First-principles data

Ti2Ni3Si in P63/mmc, partner: Al(111); r2SCAN+rVV10; work of adhesion to Al(111) by r2SCAN+rVV10: 4.52 J/m²; wetting ratio with Al(111) by r2SCAN+rVV10: 2.06
CaIn₂ in P6₃/mmc, no. 194, partner: Al(111), face: (0 0 1); r2SCAN+rVV10; work of adhesion to Al(111) by r2SCAN+rVV10: 1.19 J/m²; wetting ratio with Al(111) by r2SCAN+rVV10: 0.54
NiZnAl₂ in P4₂/mnm, no. 136, partner: Al(111); r2SCAN+rVV10; work of adhesion to Al(111) by r2SCAN+rVV10: 2.33 J/m²
Sr7Sn3O2 in Cmmm; r2SCAN+rVV10; work of adhesion to Al(111) by r2SCAN+rVV10: 1.44 J/m²
NiCuAl3 in P3m1, partner: Al(111); r2SCAN+rVV10; work of adhesion to Al(111) by r2SCAN+rVV10: 2.34 J/m²; wetting ratio with Al(111) by r2SCAN+rVV10: 1.07
ZrIn₂ in I4₁/amd, no. 141, partner: Al(111); r2SCAN+rVV10; work of adhesion to Al(111) by r2SCAN+rVV10: 1.80 J/m²; wetting ratio with Al(111) by r2SCAN+rVV10: 0.82; energy of the interface with Al(111) by r2SCAN+rVV10: 0.47 J/m²
Ti6SnO in P63/m, partner: Al(111); r2SCAN+rVV10; work of adhesion to Al(111) by r2SCAN+rVV10: 3.41 J/m²